Calculated properties

According to Boltzmann equation in r²SCAN+U, cubic Ac2 Al1 Co1 O6 [Fm-3m] (temperature: 300) has an isotropically averaged lattice contribution to the thermal conductivity at 300 K (DFT+U, r2SCAN functional) of 10.45 W/m·K.

According to Boltzmann equation in r²SCAN+U, delafossite AgCoO2 [R-3m] (temperature: 300) has an isotropically averaged lattice contribution to the thermal conductivity at 300 K (DFT+U, r2SCAN functional) of 79.0 W/m·K.